Computed values

the BSi<sub>2</sub>P(110) surface in I-42d, #122 (15.8 Å slab) was studied in vdW-DF3-opt2 (remark: doubtful: it includes the strain energy of another functional's geometry), where its surface energy equals 1.99 J/m².
Within PET-MAD-S 1.6 (machine-learned potential), the CaMg<sub>2</sub>Rh(010) surface in Pnma, #62 (3.9 Å slab) (remark: doubtful) is found to have a surface energy of 0.85 J/m².
the Fe<sub>4</sub>Pd<sub>4</sub>Ni(001) surface in I4/mmm, #139 (5.4 Å slab) was studied in PBEsol, where its surface energy equals 2.21 J/m².
The (11-20) surface of PdNi2InSb in P3m1 (4.2 Å film) was studied in r2SCAN, where its surface energy equals 1.10 J/m².